Calculated properties

ordered Mg0.75Cd0.25O [Cmmm, #65]; MACE-MPA-0 (machine-learned potential); bulk modulus: 139 GPa
AlGa4Sb4As [I-4m2, #119]; AM05; formation energy: -0.14 eV/atom